* MgCdZn3S5 in R3m: DFT-PBEsol average electron effective mass 0.18 m0
* Li₂AgAuTiS₄ in I222: SG4 average electron effective mass 0.55 m0
* Mg₂Cd₄SeS₃Te₂ in P1: DFT-PBEsol average electron effective mass 0.13 m0
* Cu2AlGaTe4 in I-4: r2SCAN-L (remark: doubtful) average electron effective mass 0.24 m0
* AgAl2S3I in Cm: DFT-r2SCAN average electron effective mass 0.27 m0
* MgY2O4 in Imma: DFT-HSE06 average electron effective mass 0.42 m0
* ordered BeBr₁.₅I₀.₂₅Cl₀.₂₅ in P1: LAK average electron effective mass 0.38 m0
* CdHg2Zn3S6 in P3m1: TM average electron effective mass 0.10 m0
* LiCuInAlSe₄ in I-4: DFT-PBEsol average electron effective mass 0.15 m0
* Ba₂PbSrO₄ in P4/mmm: DFT-HSE06 average electron effective mass 0.37 m0
* ZnMoN₂ in P6₃/mmc: DFT (LDA) (remark: doubtful: the gap is so narrow that the bands may be inverted) average electron effective mass 0.50 m0
* ordered Sc₀.₄In₀.₄Ga₀.₂N in R3m: DFT-PBEsol average electron effective mass 0.45 m0
* AgZn2InS4 in I-42m: WC average electron effective mass 0.13 m0
* ordered MoSe₁.₅Te₀.₅ in P-6m2: rVV10 (remark: doubtful) average electron effective mass 0.78 m0
* Fr₅HBr₄ in I4/m: DFT-PBEsol average electron effective mass 0.57 m0
* ordered Mo₀.₇₅W₀.₂₅N₂ in P-6m2: DFT-r2SCAN average electron effective mass 0.59 m0
* ordered Cs₁.₅Li₁.₅As in R-3m: DFT (LDA) average electron effective mass 0.19 m0
* ordered GaAlTe₀.₅S₁.₅Se in P1: DFT-r2SCAN (remark: doubtful) average electron effective mass 0.28 m0
* InSnF5 in Immm: DFT-PBEsol average electron effective mass 0.55 m0
* GePtO4 in I41md: SG4 average electron effective mass 0.44 m0
* Na4OCl2 in I4/mmm: N12 average electron effective mass 0.41 m0
* RbK4AuBi2 in R-3m: DFT-PBEsol average electron effective mass 0.13 m0
* In₂Ga₄Te₃SSe₂ in Cm: rVV10 average electron effective mass 0.17 m0
* YLiSSe in Cmm2: r2SCAN+SOC average electron effective mass 0.52 m0